DFT results

When the reaction Hf(NMe2)4 → C8H23HfN4* + H* (by C-H scission; Hf(NMe2)4 = tetrakis(dimethylamido)hafnium) on bare WC(0001), ending in W (0.88 nm² cell) is calculated with rev-vdW-DF2//r2SCAN+rVV10 (remark: r2SCAN+rVV10 missed its lab check on barriers; crowded by its periodic images), the activation barrier (from the adsorbed state) is 0.58 eV and the transition-state energy (relative to the separated reactants) is -3.01 eV.

When the reaction SiH2* → SiH* + H* (decomposition of an adsorbed fragment; the group's H moves to a surface Si atom that is bonded to its site) bridging neighbouring atoms of two dimers in one row (Si and Si) on otherwise adsorbate-free Si(001) 2×1 surface with one P atom in the subsurface directly under the adsorption site (surface cell area 2.36 nm²) is calculated with RPBE//r2SCAN+rVV10 (remark: r2SCAN+rVV10 missed its lab check on barriers), the activation barrier is 0.79 eV and the reverse barrier is 0.72 eV.

When the reaction Ru(EtCp)2 → Ru(EtCp)* + EtCp* (Ru(EtCp)2 = bis(ethylcyclopentadienyl)ruthenium) on OH-terminated amorphous TiO2 (4.1 OH nm⁻²) (1.46 nm² surface unit cell) is calculated with r2SCAN+rVV10 (remark: this method missed its lab check on barriers; a higher saddle may lie on the way; one patch of a glass that a learned potential made; the saddle covers only part of the step; the saddle may be that of another motion), the activation barrier (from the adsorbed state) is 3.08 eV and the transition-state energy (relative to the separated reactants) is 1.82 eV.

When the etch step *OH + *OH → *O + H2O(g) (H2O forming from OH and a neighbouring OH; once the site has reacted with 2 HBr) on adsorbate-free (0001) surface of alpha-phase Al2O3 (1.37 nm² supercell) is calculated with r2SCAN+rVV10 (remark: not checked against measurements; the initial surface may have a lower form), the activation barrier is 1.54 eV and the overall barrier (largest rise from any state to a later one, desorption included) is 2.92 eV.

When the etch step (*Si)SiCl3 → *SiCl + SiCl2(g) (SiCl2 leaving; once the site has reacted with 2 HCl) on Si(100)-(2×1), with one H on each dimer atom (1.18 nm² cell) is calculated with ωB97M-V//r2SCAN+rVV10 with a CCSD(T) cluster correction (remark: r2SCAN+rVV10 missed its lab check on barriers), the activation barrier is 1.80 eV, the reverse barrier (from the adsorbed products) is 0.28 eV and the overall barrier (largest rise from any state to a later one, desorption included) is 1.89 eV.

When the reaction O-H* + SiMe3(NMe2) → O-SiMe3* + HNMe2 (SiMe3(NMe2) = (dimethylamino)trimethylsilane) on OH-terminated amorphous HfO2 (6.7 OH nm⁻²) (1.19 nm² surface unit cell) is calculated with HSE06-D3(BJ)//r2SCAN+rVV10 (remark: r2SCAN+rVV10 missed its lab check on barriers; one patch of a glass that a learned potential made), the activation barrier (from the adsorbed state) is 0.84 eV and the transition-state energy (relative to the separated reactants) is -0.43 eV.

We ran rev-vdW-DF2//r2SCAN+rVV10 on the reaction H* + Cl* → HCl(g) (recombinative desorption) at neighbouring atoms of two dimers in one row (Ge-H and Sn-Cl) on otherwise clean Ge(001)-2×1 (2.56 nm² cell) (remark: r2SCAN+rVV10 missed its lab check on barriers; the saddle may be that of another motion) and found that its activation barrier is 1.13 eV, its reverse barrier (from the adsorbed products) is 0.11 eV and its overall barrier (largest rise from any state to a later one, desorption included) is 1.31 eV.

We ran r2SCAN on r2SCAN+rVV10 geometries on the reaction Si-O + NH3 → Si-NH2 + H-O of one molecule with one Si-O bond in Si22C22O33H66 supercell representing low-k OSG (SiCOH) with one terminal methyl per Si (at the bond giving the lowest saddle point located) (remark: barely checked against measurements; the glass is a bond-switching model; probably about 0.2 eV too low, to judge by coupled cluster on molecules) and found that its activation barrier (from the molecule's lowest state beside the bond) is 1.17 eV.

We ran HSE06-D3(BJ)//r2SCAN+rVV10 on the reaction O-H* + HfCl4 → O-HfCl3* + HCl (first ligand exchange) on hydroxylated bixbyite In2O3(111) with 3.4 bridging OH/nm² (surface cell area 1.78 nm²) (remark: r2SCAN+rVV10 missed its lab check on barriers; the saddle may be that of another motion) and found that its activation barrier (from the adsorbed state) is 1.46 eV and its transition-state energy (relative to the separated reactants) is -1.48 eV.

When the reaction RuO4 → RuO4* (between the inhibitors) at a full inhibitor layer of benzotriazole (bound by benzotriazole → C6H4N3* + ½ H2; 5.0 per nm²) on bare TiN(100) (1.78 nm² cell) is calculated with rev-vdW-DF2//r2SCAN+rVV10 (remark: not checked against measurements; the adsorbed precursor is ionized, so this holds only at about one per cell; the top may be a constrained point on the way into the layer), the activation barrier (from the adsorbed state) is 3.13 eV.

When the reaction CF3COOH → O2CCF3* + H* on clean copper (111) surface (0.88 nm² surface unit cell) is calculated with optB88-vdW//r2SCAN+rVV10 (remark: r2SCAN+rVV10 missed its lab check on barriers), the activation barrier (from the adsorbed state) is 0.54 eV and the transition-state energy (relative to the separated reactants) is 0.08 eV.

When the etch step (*Ge)(*Si)SiCl2 + Cl(g) → (*Si)SiCl3 + *Ge• (Cl• breaking the Si-Ge back bond, from the Si side; once the site has reacted with 1 Cl2) on Si0.5Ge0.5(100)(2×1) with one Cl per dimer atom (surface unit cell of 1.22 nm²) is calculated with HSE06-D3(BJ)//r2SCAN+rVV10 (remark: this method missed its lab check on barriers; includes the strain of a crowded layer; its electronic state is in doubt; one random arrangement of the alloy; semilocal DFT tends to lower or remove radicals' barriers; the saddle covers only a later part of the step), the activation barrier (from the start of the path) is -0.06 eV and the overall barrier (largest rise from any state to a later one) is 0.00 eV.

We ran r2SCAN+rVV10 on the reaction SbH3(g) → SbH2* + H* (dissociative adsorption) at neighbouring atoms of two dimers in one row (bare Ge and bare Ge) on clean Ge(001)-2x1 (surface cell area 2.56 nm²) (remark: this method missed its lab check on barriers; a barrierless path may exist) and found that its activation barrier (from the adsorbed state) is 0.32 eV, its transition-state energy (relative to the separated reactants) is -0.51 eV and its reverse barrier is 1.24 eV.

When the reaction N-H* + Ru(PhEt)(Et-chd) → N-Ru(Et-chd)(PhEt·H)* (Ru(PhEt)(Et-chd) = (1-ethyl-1,4-cyclohexadiene)(ethylbenzene)ruthenium) on amorphous Si3N4 with 4.3 NH2 and 4.3 NH per 100 Å² of surface (1.16 nm² surface unit cell) is calculated with r2SCAN+rVV10 (remark: this method missed its lab check on barriers; a lower path may exist; crowded by its periodic images; its edge-sharing tetrahedra may be unusually reactive; one patch of a glass that a learned potential made; the adsorbed and transition states count from slightly different forms of the surface; the reference surface relaxed to a lower form; the slab has a lower form), the activation barrier (from the adsorbed state) is 1.97 eV.

When the reaction MoO2Cl2 → MoOCl2* + O* on Ru(0001) with 1 ML of H in fcc hollow sites (1.01 nm² surface unit cell) is calculated with rev-vdW-DF2//r2SCAN+rVV10 (remark: r2SCAN+rVV10 missed its lab check on barriers), the activation barrier (from the adsorbed state) is 1.03 eV and the transition-state energy (relative to the separated reactants) is 0.66 eV.

When the reaction Ta(NMe2)5 → TaC8H23N4* + C2H6N* + H* (in which further bonds part too; Ta(NMe2)5 = pentakis(dimethylamido)tantalum) on clean molybdenum (110) surface (1.12 nm² surface unit cell) is calculated with optB88-vdW//r2SCAN+rVV10 (remark: r2SCAN+rVV10 missed its lab check on barriers; a lower path may exist; other bonds change too; the adsorbed molecule has a nearly broken bond), the activation barrier (from the adsorbed state) is 0.37 eV.

When the reaction Mo(CO)5* + H2 → Mo(CO)5(H2) (which leaves the surface) on amorphous MoO3 with 4.1 OH per nm² (a model of molybdenum's native oxide), carrying the product of Mo(CO)6 → Mo(CO)5* + CO (1.46 nm² surface unit cell) is calculated with r2SCAN+rVV10 (remark: not checked against measurements; from a constrained structure, not a true saddle; one patch of a glass that a learned potential made; the precursor's own reaction is doubtful), the activation barrier (from the adsorbed state) is 0.60 eV and the transition-state energy (relative to the separated reactants) is 0.48 eV.

When the reaction O-H* + HfCp(OMe)3 → O-Hf(OMe)3* + CpH (HfCp(OMe)3 = (cyclopentadienyl)trimethoxohafnium) on OH-terminated amorphous SiO2 (4.1 OH nm⁻²) (1.45 nm² surface unit cell) is calculated with rev-vdW-DF2//r2SCAN+rVV10 (remark: r2SCAN+rVV10 missed its lab check on barriers; one patch of a glass that a learned potential made; the adsorbed and transition states count from slightly different forms of the surface; the reference surface relaxed to a lower form; the slab has a lower form), the activation barrier (from the adsorbed state) is 1.20 eV.

When the reaction SiCl2(g) + H* → SiHCl2* (insertion in a surface bond) at a surface Si atom on 4H-polytype SiC(11-20) covered by H (surface cell area 1.07 nm²) is calculated with HSE06-D3(BJ)//r2SCAN+rVV10 (remark: not checked against measurements), the activation barrier (from the adsorbed state) is 0.80 eV, the transition-state energy (relative to the separated reactants) is 0.04 eV, the reverse barrier is 1.87 eV and the overall barrier (largest rise from any state to a later one) is 0.80 eV.

We ran r2SCAN+rVV10 on the reaction phenol → C6H5O* + H* (by C-H scission) on clean tungsten (110) surface (1.13 nm² surface unit cell) (remark: this method missed its lab check on barriers) and found that its activation barrier (from the adsorbed state) is 0.94 eV and its transition-state energy (relative to the separated reactants) is -2.21 eV.

We ran r2SCAN+rVV10 on the reaction Si-O + NH3 → Si-NH2 + H-O of one molecule with one Si-O bond in BPSG dielectric containing three boron and two phosphorus atoms per 14 silicon atoms (represented by Si28B6P4O75) (a single typical 1.64 Å bond between the attacked Si (bound to 4 O) and the leaving O (bound to 2 Si, bond angle 128°)) (remark: barely checked against measurements; the glass is a bond-switching model; other bonds change too; probably about 0.2 eV too low, to judge by coupled cluster on molecules; includes the molecule's move from another atom, where it may react more easily) and found that its activation barrier (from the molecule's lowest state beside the bond) is 2.66 eV.

When the reaction SiHCl3(g) → SiHCl2* + Cl* (dissociative adsorption) at the two atoms of one dimer (bare Ge and bare Ge) on otherwise H-covered Si0.75Ge0.25(001)-2×1, strained to the lattice of Si (−1.0%) (2.36 nm² cell) is calculated with HSE06-D3(BJ)//r2SCAN+rVV10 with a ωB97M-V cluster correction (remark: r2SCAN+rVV10 missed its lab check on barriers; one random arrangement of the alloy), the activation barrier (from the adsorbed state) is 0.50 eV, the transition-state energy (relative to the separated reactants) is -0.03 eV, the reverse barrier is 1.79 eV and the overall barrier (largest rise from any state to a later one) is 0.50 eV.

We ran RPBE//r2SCAN+rVV10 on the reaction OH* + MeSO3H → O3SMe* + H2O (surface group's replacement) on hydroxylated MgO(111), with 13.1 bridging OH per nm² (0.91 nm² cell) (remark: not checked against measurements; a higher saddle may lie on the way; a lower path may exist; the saddle covers only a later part of the step; the saddle may be that of another motion) and found that its activation barrier (from the start of the path) is 0.44 eV, its transition-state energy (relative to the separated reactants) is -0.43 eV and its reverse barrier (from an intermediate) is 0.08 eV.

We ran rev-vdW-DF2//r2SCAN+rVV10 on the reaction ZnEt* → Zn* + Et* (further dissociation; following ZnEt2 → ZnEt* + Et*; the grafted Zn is bonded to three Ir of the surface) on pristine Ir(111) surface (surface cell area 1.02 nm²) (remark: not checked against measurements) and found that its activation barrier is 0.36 eV and its reverse barrier is 0.27 eV.

We ran rev-vdW-DF2//r2SCAN+rVV10 on the reaction SiHCl3(g) → SiHCl2* + Cl* (dissociative adsorption) at the two atoms of one dimer (bare Si and bare Si) on Si0.25Ge0.75(001) 2×1 surface with spectator H adatoms away from the reaction site, its in-plane lattice fixed to that of Si (−3.0% strain) (surface cell area 2.36 nm²) (remark: r2SCAN+rVV10 missed its lab check on barriers; a barrierless path may exist; one random arrangement of the alloy) and found that its activation barrier (from the adsorbed state) is 0.26 eV, its transition-state energy (relative to the separated reactants) is -0.12 eV, its reverse barrier is 2.05 eV and its overall barrier (largest rise from any state to a later one) is 0.26 eV.

When the reaction Mg(C5H5)2(g) → MgC5H5* + C5H5* (dissociative adsorption; MgC5H5 goes to the In atom and C5H5 to the P atom) at two top atoms that surface each other across a trough (bare In and bare P) on clean InP(110) (1.47 nm² cell) is calculated with RPBE//r2SCAN+rVV10 (remark: r2SCAN+rVV10 missed its lab check on barriers; a lower path may exist), the activation barrier (from an intermediate) is 1.17 eV, the transition-state energy (relative to the separated reactants) is 1.66 eV, the reverse barrier (from an intermediate) is -0.12 eV and the overall barrier (largest rise from any state to a later one) is 1.66 eV.

We ran r2SCAN+rVV10 on the reaction OH* + MeSO3H → O3SMe* + H2O (surface group's replacement) on hydroxylated β-Ga2O3(010), with 5.8 terminal OH and 5.8 bridging OH per nm² (1.37 nm² cell) (remark: not checked against measurements; no saddle was found; the barrier from the intact adsorbed state is unknown) and found that its activation barrier (from the start of the path) is 0.00 eV and its overall barrier (largest rise from any state to a later one, desorption included) is 0.84 eV.

When the reaction MoOF4 → MoF4* + O* on clean platinum (111) surface (1.07 nm² surface unit cell) is calculated with optB88-vdW//r2SCAN+rVV10 (remark: r2SCAN+rVV10 missed its lab check on barriers; its electronic state is in doubt), the activation barrier (from the adsorbed state) is 1.43 eV and the transition-state energy (relative to the separated reactants) is 0.90 eV.

We ran r2SCAN on r2SCAN+rVV10 geometries on the reaction Si-O + HF → Si-F + H-O of one molecule with one Si-O bond in amorphous-phase Zn2SiO4 (at one 1.64 Å bond of the attacked SiO4 unit, selected for low transition-state energy, the leaving O bound to 1 Si and 2 Zn at 108° and 125° from the bond) (remark: barely checked against measurements; a learned potential made the glass; other bonds change too; probably about 0.2 eV too low, to judge by coupled cluster on molecules; the search is unsure in glasses with a metal; the molecule is no longer intact at the start; a higher saddle may lie on the way) and found that its activation barrier (from the molecule's lowest state beside the bond) is 0.60 eV.

We ran r2SCAN+rVV10 on the reaction O-Zr(NMe2)3* + O3 → O-Zr(NMe2)2(NMeCH2-OOOH)* (oxidant's insertion; following O-H* + Zr(NMe2)4 → O-Zr(NMe2)3* + HNMe2; the grafted Zr is bonded to two O of the surface) on hydroxylated (-111) surface of monoclinic ZrO2, bearing 4.5 bridging OH groups per square nanometre (surface cell area 1.33 nm²) (remark: not checked against measurements; a higher saddle may lie on the way; a lower path may exist; an electron probably moves on adsorption; one determinant describes ozone poorly; the surface has already gained unpaired spins) and found that its activation barrier (from the adsorbed state) is 1.36 eV.